Y2SnSe (yttrium tin selenide) [I41/amd, No. 141], temperature: 300, mass of: Se, mass: 32.0 by Boltzmann equation in r²SCAN, with Se's mass set to 32 => mean fractional linewidth ⟨Γ/ω⟩ at T = 300 K from the phonon BTE (r2SCAN, one element assigned a different mass) 1.25 %, share of κ_lat due to interband phonon tunnelling at 300 K (r2SCAN, Boltzmann equation, mass substitution on one element) 2.06 %, relative weight of four-phonon processes in the scattering of heat-conducting phonons at 300 K after changing the mass of one atomic species (r2SCAN Boltzmann transport) 8.7 %, Λ_50 at 300 K (phonon BTE, r2SCAN, mass of one element changed) 55.4 nm
Lu3Se2S2 [C2/m], (201) surface by r²SCAN+rVV10 => work function φ 3.46 eV
Bi2NiMnO6 (bismuth nickel manganese oxide) [C2/c, No. 15] by r²SCAN+U (remark: without scattering by spins) => lattice thermal conductivity along the a axis at 300 K from the Boltzmann transport equation with r2SCAN+U 2.57 W m-1 K-1, κ_lat,b (300 K, BTE, r²SCAN+U) 2.48 W m-1 K-1, phonon thermal conductivity in the c direction at 300 K from the BTE with r2SCAN+U force constants 2.45 W m-1 K-1, lattice thermal conductivity along the most conductive direction at 300 K (BTE, r2SCAN+U) 2.58 W m-1 K-1, orientation-averaged κ_ph at 300 K with all elements monoisotopic (Boltzmann transport, r2SCAN with a Hubbard U correction) 2.49 W m-1 K-1
ReTe2 (rhenium telluride) [P-1, No. 2] by strained cells' levels (r²SCAN, without spin-orbit coupling) => CBM deformation potential E_def 1.3 eV
CaF2 (calcium fluoride) [Fm-3m, No. 225], (111) surface by r2SCAN => γ_surf 0.49 J m-2; vs expt.: surface energy 0.45 J/m² (single crystal, (111) face, low temperature, cleavage)
Sc-Ni-Pt compound Sc2NiPt [Fm-3m, No. 225] by r2SCAN => mass per unit volume 8.54 g/cc, E_compound − E_competing phases 1 meV/atom, cohesive energy 5.49 eV per atom, total DOS at the Fermi energy 0.61 per eV per atom
Cu2InBSe4 [I-42m, No. 121] by r2SCAN => B_0 77 GPa
Ba2In2Se5 (barium indium selenide) [Pbca, No. 61], (100) surface by r²SCAN+rVV10 => valence band maximum below the vacuum level 5.07 eV
Mn3AlC (manganese aluminum carbide) [Pm-3m, No. 221] by PBEsol, Reuss's bound at 300 K => PBEsol Reuss bulk modulus K_R at 300 K 223.2 GPa
YSc2 [R-3m] by r2SCAN => mass per unit volume 3.59 g/cc, E_compound − E_competing phases 60 meV/atom, cohesive energy 4.00 eV per atom, total DOS at the Fermi energy 0.81 per eV per atom
Li2In2SiS6 [Cc, No. 9] by DD-r²SCANH with spin-orbit coupling => smallest vertical gap relative to the band gap E_g, both from DD-r2SCANH 0.00 eV
Ba2HfO4 [I4/mmm] by the Bethe-Salpeter equation for an X-ray absorption spectrum (on r²SCAN's bands) (remark: at one of O's 2 sites) => Bethe–Salpeter O 1s photoabsorption cross section at the lowest-energy peak 2.18 Mb
CuCd2GaTe4 (copper cadmium gallium telluride) [I-4, No. 82] by r²SCAN+rVV10 => minimum optical phonon frequency at q = 0 40 cm-1, highest optical phonon frequency for q → 0 including the nonanalytic term 217 cm-1, dielectric factor 1/ε∞ − 1/ε0 in the Fröhlich coupling 0.0229
B20 FeSi by r²SCAN, at 300 K with vibrations => r2SCAN volume at 300 K including vibrational effects 11.09 A^3/atom
Ra2Mg(BO3)2 [R-3m, No. 166] by a photodiode's simulation (drift-diffusion, with HSE06's gap and AMSET on r²SCAN's bands) => η × f_3dB 0.00 GHz, photodiode quantum efficiency (QE) at 213 nm 0.00 %
CaCrO3 (calcium chromium oxide) [Pnma, No. 62] by HSE06 => calculated minimum direct energy gap 2.34 eV
AlZr4N3 (aluminum zirconium nitride) [P63/mmc, No. 194] by r²SCAN, for the best-conducting or the mean polarisation (remark: above a zero of ε1 at 0.35 eV that is too damped to count) => lowest plasmon energy (best-conducting or mean polarization) 15.16 eV
ZrSnSe4 [Imm2], (001) surface by r2SCAN => γ_surf 0.06 J m-2
β-AgGaO2, temperature: 300, bands: hse06, carriers: holes, doping: 19 by AMSET without the carriers' screening of phonons (r²SCAN's bands fitted to HSE06's, with spin-orbit coupling) => hole mobility at 300 K (AMSET) 1 cm2/V·s, hole mobility μ_h at 300 K along the second-highest-mobility axis (AMSET) 1 cm2/V·s, ratio of POP to total scattering rate for holes in the pristine crystal at T = 300 K 57 %, Fröhlich scattering rate for holes in the pristine material at 300 K 225.9 per ps, μ_p from AMSET at 300 K and 10¹⁹ holes/cm³ 1 cm2/V·s, p-type conductivity at p = 10¹⁹ cm⁻³ and 300 K (AMSET) 1 S/cm
Ba-Sr-Pd compound Ba2Sr3Pd [Cmcm, No. 63] by PBEsol => formation energy from the elements -0.20 eV per atom
ordered ZnSe0.5S0.5 [P-4m2, No. 115] by r²SCANh (remark: without LO-TO splitting) => top zone-centre optical mode 288 cm-1
cubic GaAs by PBEsol, with HSE06's band energies => momentum scattering time of holes 110 fs, full-matrix-element hole mobility along the axis where it is largest 470 cm2/V·s, absolute value of the Seebeck coefficient S at p = 10¹⁸ cm⁻³ (p-type, same model) 380 uV/K, hole density-of-states effective mass (HSE06 bands) 0.61 m0, weighted electron mobility μ(m*_DOS/m_e)^(3/2) 210 cm2/V·s, p-type weighted mobility μ_p(m_d*/m_0)^(3/2) 230 cm2/V·s
scheelite-type AgTcO4 by HSE06 => calculated minimum direct energy gap 2.76 eV, calculated energy gap including spin-orbit interaction 2.50 eV
BaGeTeO6 [P312, No. 149] by r²SCAN+U => mass per unit volume 5.44 g/cc, E_compound − E_competing phases -55 meV/atom